formula & symmetry & theory & C$_{44}$ [GPa] & ν$_{VRH}$ & aggregate compressional wave velocity V$_P$ [km/s] & isotropic aggregate V$_S$ [km/s] & Debye temperature (elastic) [K] \\
\hline
Ta8Ag & I4/mmm & PET-OMat-S (machine-learned potential) & 69.17 & 0.365 & 3.931 & 1.813 & 231.1 \\